Simulation summary

crystal	symmetry	theory	remark	result
TaMoN2	P-6m2	r2SCAN meta-GGA	-	E_form -0.82 eV/atom
CaEuSnCl6	P312	r2SCAN+rVV10	the magnetic order is undecided	magnetic moment 0.78 μB per atom
Sc2TcZn	P4/mmm	r2SCAN meta-GGA	-	bulk resistivity at room temperature 29.3 μΩ·cm
Cu3AsSe4	I-42m	linear response in PBEsol	-	λ 0.29
Na5Co2Al3O10	R-3m	r2SCAN+rVV10	-	cell volume per atom 9.3 Å3/atom
KSrIr	P-3m1	r2SCAN+rVV10	-	D_calc 4.03 g/cc; decomposition energy ΔEd (compound minus competing phases) 42 meV per atom; energy of cohesion 3.64 eV/atom; density of states at the Fermi energy 0.70 per eV per atom
CuSCN	P63mc	r2SCAN+rVV10	-	frequency of the softest optical mode at the Brillouin-zone center 23 1/cm; wavenumber of the highest vibrational mode at the Brillouin zone center with TO–LO splitting 2206 1/cm
CuI3	Cm	r2SCAN+rVV10	-	magnetic moment 0.00 μB per atom